Q: What does r2SCAN+rVV10 give for substitutional defect S_Te in an unsupported 2H-MoTe2 sheet one monolayer thick (remark: a lower bound, as the guest's own compounds aren't counted; not checked against measurements)?
A: The formation energy when neutral (Mo-rich, with S from α-S) is -1.28 eV and the formation energy when neutral (Te-rich, with S from α-S) is -0.94 eV.